Calculated properties

Calculations on a (1 0 1) slab of trimanganese silicide (Mn$_{3}$Si) in I4/mmm, no. 139 with r2SCAN meta-GGA yield a surface energy of 2.1 J/m².
Calculations on a (3 1 0) slab of Hf$_{2}$Pd in I4/mcm, no. 140 with r2SCAN meta-GGA yield a surface energy of 1.9 J/m².
Calculations on a (1 1 0) slab of AlTi$_{2}$O$_{5}$ in Cmc2$_{1}$, no. 36 with r2SCAN meta-GGA yield a surface energy of 0.9 J/m².
Calculations on a (10-10) slab of SmMn$_{6}$Sn$_{4}$Ge$_{2}$ in P6/mmm, no. 191 with r2SCAN meta-GGA yield a surface energy of 1.0 J/m².
Calculations on a (1 0 0) slab of L12 Cu$_{3}$Al with r2SCAN meta-GGA yield a surface energy of 1.8 J/m².
With r2SCAN+rVV10, we obtain for the (130) surface of BaYCuS3 in Cmcm a surface energy of 0.7 J/m².
With r2SCAN+rVV10, we obtain for a (1 1 -2) slab of AgMg$_{2}$InSe$_{4}$ in Cm, no. 8 a surface energy of 0.6 J/m².
With r2SCAN meta-GGA, we obtain for a (1 1 2) slab of Mn$_{6}$FeCo$_{5}$ in Immm, no. 71 a surface energy of 2.6 J/m².
With r2SCAN meta-GGA, we obtain for a (10-10) slab of Gd$_{3}$CdAlS$_{7}$ in P6$_{3}$, no. 173 a surface energy of 0.6 J/m².
With r2SCAN meta-GGA, we obtain for a (0 0 1) slab of VWNi$_{6}$ in P4/mmm, no. 123 a surface energy of 2.8 J/m².
With r2SCAN meta-GGA, we obtain for a (3 1 0) slab of Ti$_{4}$WC$_{5}$ in I4/m, no. 87 a surface energy of 1.6 J/m².
Calculations on the (100) surface of Ga4AsP3 in Amm2 with r2SCAN+rVV10 yield a surface energy of 1.0 J/m².
Calculations on a (1 3 0) slab of Hf$_{3}$Ni$_{2}$Si$_{3}$ in Cmcm, no. 63 (NM calculation) with r2SCAN meta-GGA yield a surface energy of 2.1 J/m².
With r2SCAN meta-GGA, we obtain for a (10-10) slab of MgZn2-type KNa$_{2}$ a surface energy of 0.2 J/m².
Calculations on a (01-15) slab of ZrTi$_{3}$N$_{3}$ in R3m, no. 160 with r2SCAN meta-GGA yield a surface energy of 1.8 J/m².
Calculations on the (110) surface of Sc3TaCo4 in P4/mmm with r2SCAN meta-GGA yield a surface energy of 2.0 J/m².
With r2SCAN meta-GGA, we obtain for a (11-20) slab of Pd$_{5}$Al$_{6}$ in P-3m1, no. 164 a surface energy of 1.4 J/m².
Calculations on a (0 2 1) slab of TaTe$_{5}$ in Cmcm, no. 63 with r2SCAN+rVV10 (remark: perhaps lowered by a distortion) yield a surface energy of 0.2 J/m².
With r2SCAN meta-GGA, we obtain for a (2 1 1) slab of trinickel silicide (Ni$_{3}$Si) in Pm-3n, no. 223 (NM calculation) (remark: perhaps lowered by a distortion) a surface energy of 1.6 J/m².
With r2SCAN meta-GGA, we obtain for the (110) surface of Fe2Co3 in I4/mmm a surface energy of 2.7 J/m².
With r2SCAN meta-GGA, we obtain for a (1 -1 0) slab of Ag$_{2}$CrF$_{8}$ in P-1, no. 2 a surface energy of 0.2 J/m².
Calculations on the (001) surface of Y3CSb in P4/mbm with r2SCAN+rVV10 yield a surface energy of 1.0 J/m².
Calculations on the (100) surface of Ba4In6O13 in Iba2 with r2SCAN meta-GGA yield a surface energy of 0.9 J/m².
Calculations on a (1 0 0) slab of Ba$_{4}$P$_{2}$O in P2$_{1}$/c, no. 14 with r2SCAN meta-GGA yield a surface energy of 0.5 J/m².